compound, symmetry, method, result
Ca₃HfPt₄, "P4/mmm, No. 123", r²SCAN, imaginary part of the interband dielectric function at 3 eV 5.3; imaginary part of the interband dielectric function at 5 eV 7.1
NaCaAlF₆·H₂O, "P2₁/c, No. 14", r²SCAN, nearest-neighbour bond length d(O–H) 0.97 Å; nearest-neighbour bond length d(H–F) 1.71 Å; nearest-neighbour bond length d(Al–F) 1.79 Å; nearest-neighbour bond length d(Ca–F) 2.29 Å; nearest-neighbour bond length d(Na–F) 2.31 Å